DFT results

1. In5GaAsPSb4 (space group Cm, No. 8): HSE06 (remark: doubtful: it includes the strain energy of another functional's geometry) excess enthalpy over a mechanical mixture of Cm In5GaAs2Sb4 and Cm In5GaP2Sb4 0.044 meV per atom